LDA on r2SCAN geometries gives slip by [0001] on (01-10) in TaSi2 [P6222] (between atomic planes 0.66 Å apart) (remark: not checked against measurements) an unstable stacking energy, atoms relaxed only perpendicular to the fault plane of 3253 mJ/m².
r2SCAN-D4//ωB97X-D3(BJ) gives the gas-phase dissociative ionization e⁻ + AcOMe → CH3C(O)OCH2 + H⁺ + 2 e⁻ (parent molecule: methyl acetate) (remark: a structure keeps a stray imaginary mode) a reaction threshold energy from thermochemistry at 0 K of 17.56 eV.